Calculated properties

KAuICl in Cm by RPA@r2SCAN (remark: doubtful: it includes the strain energy of another functional's geometry) → alloy formation enthalpy from the R3̄m parent compounds KAuCl₂ and KAuI₂ 1.696 meV per atom